First-principles data

formula & symmetry & case & experimental value & theory & result \\
\hline
keatite (silicon(IV) oxide) & P43212 & shear strain of +2.4% between the [001] and [110] directions & SiO2 (amorphous): electron mass 0.5 m_e (film, tunnelling effective mass, thermally grown thin oxide, Fowler-Nordheim tunnelling) & SOGGA11 & conduction-band effective mass 0.57 m₀ \\
SrInGaO4 & Imma & - & - & r2SCAN & volume 13.9 Å^3/atom \\
Sr2SiO4 (distrontium silicate) & I4/mmm & - & - & HSE06 & volume 12.0 Å^3/atom \\
Hf4C3O & Cmmm & - & - & LDA & density of states N(E) averaged over approximately E_F ± 0.2 eV 0.225 states/eV per atom \\